Simulation summary

AbA-BcB-AbA-BcB-stacked 4-layer MoS₂, stacking order: bottom → top, anions: uppercase by HSE06 on r2SCAN+rVV10 geometries (remark: not checked against measurements) => calculated bandgap energy 1.53 eV
wurtzite GaN alloyed with Sc at 16.7% of the cation sites, (0001) film, biaxial strain ε = -2%, one Ga₄₀Sc₈N₄₈ quasirandom cell, lowest-lying unconstrained +P to −P path found, 48 f.u. by HSE06 on r2SCAN+rVV10 geometries => calculated bandgap energy (at the transition state) 3.41 eV
Ruddlesden-Popper form of Sr₄Ti₃O₁₀, (001) film at 0% biaxial strain, space group Cmce by LDA (remark: not checked against measurements) => calculated bandgap energy 1.88 eV
anatase cell of 8 TiO₂ units with 1 Y and 1 Ta occupying Ti positions, relaxed to zero stress, lowest-energy configuration sampled, SG P1 by GGA-PBEsol (remark: not checked against measurements) => calculated bandgap energy 2.12 eV
zinc-blende-type GaN alloyed with Zn and Nb at cation fractions of 33.3% and 16.7%, respectively, zero stress, one Ga₂₄Zn₁₆Nb₈N₄₈ special quasirandom structure (SQS) by HSE06 on r2SCAN+rVV10 geometries (remark: this method missed its lab check) => calculated bandgap energy (counting any defect levels) 1.49 eV
wurtzite GaN alloyed with In at 25% of the cation sites, zero stress, one Ga₃₆In₁₂N₄₈ special quasirandom structure (SQS) by GGA-PBEsol (remark: the same calculation in HSE06 missed its lab check) => calculated bandgap energy (counting any defect levels) 1.12 eV
bulk wurtzite Al0.75Y0.25N, ordered alloy with zigzag chains of the rarer cation, stress-free by HSE06 on r2SCAN+rVV10 geometries (remark: not checked against measurements) => calculated bandgap energy 4.06 eV
indium- and chlorine-doped TiO₂ of the α-PbO₂ type (1 In in place of titanium and 1 Cl in place of oxygen in 8 formula units), relaxed to zero stress, lowest-energy configuration sampled, SG P1 by HSE06 on r2SCAN+rVV10 geometries (remark: not checked against measurements; the α-PbO2-type cell's phonons weren't tested) => calculated bandgap energy 4.11 eV